Formula & Space group & Case & Functional & Remark & Result \\
\hline
amorphous GaZnO_x (Ga/Zn = 2/1) & - & Ga atom (bonded to 5 O at 1.83 to 2.19 Å), non-defective cell, melt-quench realization 4 & LAK on r2SCAN geometries & such values missed their lab check; a learned potential made the glass & quadrupole coupling C_Q of ⁷¹Ga -24.8 MHz \\
TiN(111) with a full NH adlayer extending the nitrogen sublattice & - & Al atom (bonded to 2 C and Cl, and to N of the surface) of intact adsorbed AlMe2Cl, 1.08 nm⁻² coverage & r2SCAN ΔSCF on r2SCAN+rVV10 geometries & not checked against measurements; an idealized termination; a bond of the surface opens & core-level Al 2p3/2 binding-energy shift (relative to Al bonded to 2 C and Cl in gaseous AlMe2Cl, after adding the adsorbate-free surface's work function) -4.96 eV; initial-state part of the Al 2p3/2 shift (relative to Al bonded to 2 C and Cl in gaseous AlMe2Cl, after adding the adsorbate-free surface's work function) -2.81 eV; final-state (screening) part of the Al 2p3/2 shift (relative to Al bonded to 2 C and Cl in gaseous AlMe2Cl, after adding the adsorbate-free surface's work function) -2.15 eV \\
regular Al–O bond near the SiO2/Al0.25Ga0.75N interface on the polar faces & - & 0.1 Å into the amorphous SiO2 from interface 1, the metal face, (0001), of Al0.25Ga0.75N against SiO2, total charge 0, reaction: Al-O + H2 → Al-H + H-O & r2SCAN meta-GGA & one path at one site in one model; not checked against measurements & energy of the transition state relative to the neutral site alone and H2 in the gas 0.75 eV; energy of the final state relative to the neutral site alone and H2 in the gas 0.69 eV \\
interstitial Al in amorphous HfAl2O5 & - & EF = (E_VBM + E_CBM)/2 & r2SCAN+rVV10 on r2SCAN geometries & not checked against measurements; a learned potential made the glass & most stable charge state 3 e \\
amorphous InGaO_x (In/Ga = 1/1) & - & O atom (bonded to 1 In and 2 Ga at 1.85 to 2.15 Å), non-defective cell, melt-quench realization 6 & r2SCAN with semicore states & such values missed their lab check; a learned potential made the glass & quadrupole coupling C_Q of ¹⁷O 4.99 MHz \\
gaseous GaCl3(NHMe2) & - & name: trichloro(dimethylamine)gallium & G0W0@ωB97X-D3(BJ)//ωB97X-D3(BJ) & - & binding energy of occupied level 1 (counted from the highest, with levels of like energy grouped) 11.1 eV \\
additional N atom in a-Ti35Al15N50 & - & averaged over cells, excluding ZPE & r2SCAN meta-GGA & not checked against measurements; a learned potential made the glass & solution energy at the most stable site (per atom, from N2 gas) -2.22 eV \\
w-AlN & - & S-Be pair (S_N–Be_Al), charge 0, atom: Al with 3 N at 1.85 to 1.86 Å and 1 S at 2.24 Å, 2.2 Å from the defect & PBEsol ΔSCF on r2SCAN geometries & such values missed their lab check, which had only other elements & core-level Al 2p binding-energy shift (relative to the perfect crystal) 0.15 eV \\
Si2N2O in the amorphous state & - & one N2 molecule, at one cell's bottleneck, in a ring of 7 Si, 5 N and 2 O atoms, centred 1.54 Å from the nearest atom of the undisturbed glass, closest contact N to O 2.27 Å & PBE0-D3(BJ) on r2SCAN+rVV10 geometries & not checked against measurements; a learned potential made the glass; for the intact gas, which may also react with the glass & barrier to permeation (highest point of the easiest path through the glass, relative to the free gas) 4.44 eV; barrier to diffusion (highest point of the easiest path through the glass, relative to the lowest site) 3.86 eV \\
the reaction CH2NC* → CH2* + CN* on Si/Ti-terminated C54-TiSi2(131) (axes a < b < c) & - & - & rev-vdW-DF2 & this method missed its lab check & activation barrier from the adsorbed reactant 0.99 eV \\
rock-salt TaC & Fm-3m, No. 225 & Ir substitutional on Ta (Ir_Ta) & r2SCAN meta-GGA & not checked against measurements & relaxation volume -0.6 Å³; slope of the formation energy with tensile biaxial strain in the (001) plane 22 meV/%; slope of the formation energy with tensile strain under uniaxial stress along [100] 9 meV/% \\
the aqueous conversion of [Ba(C2O4)(OH)(H2O)6]⁻ (distorted dodecahedral, singlet, ligand bound by 1 carboxyl O) to [Ba(C2O4)(OH)(H2O)4]⁻ (capped trigonal prismatic, singlet, ligand bound by 2 carboxyl O) & - & balanced by liquid water; ligand, in any protonation state: oxalate & LC-ωPBE-D3(BJ)/SMD//B3LYP-D4 with no outer waters & not checked against measurements & standard Gibbs energy change at 25 °C -18.2 kJ/mol \\
3C-SiC & F-43m & Pd migration by the interstitial mechanism, path: the lowest for long-range travel, charge +1 & r2SCAN meta-GGA & not checked against measurements & migration barrier at a hydrostatic volume change of -1.5% 1.507 eV; migration barrier at a hydrostatic volume change of +1.5% 1.485 eV; migration barrier at -2% biaxial strain in the (001) plane in the most favourable orientation 1.375 eV; migration barrier at +2% biaxial strain in the (001) plane in the most favourable orientation 1.368 eV; migration barrier at -1% strain under uniaxial stress along [110] in the most favourable orientation 1.475 eV; migration barrier at +1% strain under uniaxial stress along [110] in the most favourable orientation 1.446 eV \\
ordered Hf0.5Zr0.5O2 & Pc, No. 7 & Ta-Sc pair (Ta_Hf–Sc_Hf), polar orthorhombic phase, Hf and Zr in alternate (001) planes, charge -1, spin 1/2, about C1 symmetry, nucleus: Ta with 7 O at 2.04 to 2.28 Å, part of the defect and with the most spin & PBEsol on HSE06 geometries & transition-metal guests' couplings missed their lab check; the orbital term is left out, and may be large; the isotropic part lacks core polarization & axial ¹⁸¹Ta hyperfine coupling b (A∥ = a + 2b) -62.5 MHz \\
Ru(10-10) with 1.1 Cl per nm² on its terrace & - & etch step *RuCl3 + *Cl → RuCl4(g) (the Ru is an adatom, and takes Cl from the terrace), 0.92 nm² cell & transition-state theory on rev-vdW-DF2//r2SCAN+rVV10 & not checked against measurements; its electronic state is in doubt; r2SCAN+rVV10's magnetism here may be an artefact; the products lie above the transition state & log10 of the rate constant of crossing the barrier in s⁻¹ (25 °C) 2.4; log10 of the rate constant of crossing the barrier in s⁻¹ (250 °C) 6.8; log10 of the rate constant of crossing the barrier in s⁻¹ (600 °C) 9.2 \\
a-InGaZnO (In:Ga:Zn = 5:1:3) & - & In atom (bonded to 5 O; 3.38 Å from the defect) at interstitial H (charge -1; as H on metal; nearest metals In at 1.8 Å, In at 1.9 Å, Zn at 2.7 Å, Zn at 3.4 Å and In at 3.4 Å) & r2SCAN meta-GGA & not checked against measurements; a learned potential made the glass; usually not the lowest form at this charge; includes a lasting rearrangement of the glass; without the cell's charged background, about 0.2 eV higher per unit of positive charge; with the core hole its sign may differ & initial-state In 1s binding-energy shift (relative to its element's mean in the defect-free film) 0.02 eV; initial-state In 1s binding-energy shift (relative to the same atom without the defect) -0.04 eV \\